First-principles data

monoclinic ZrO2, pair made of a Hf atom occupying a Zr lattice site and a C atom occupying an O lattice site (Hf_Zr–C_O), charge -1, spin 1/2, on the O site with 4 Zr at a mean 2.21 Å, about C1 symmetry, nucleus: Zr with 6 O at 2.05 to 2.31 Å and 1 C at 2.27 Å, 2.27 Å from the atom with the most spin / DD-PBE0 on HSE06 geometries (remark: this charge is never the stable one; the isotropic part is numerically unsure by about 3 MHz; the isotropic part lacks core polarization) / a_iso(⁹¹Zr) -83.4 MHz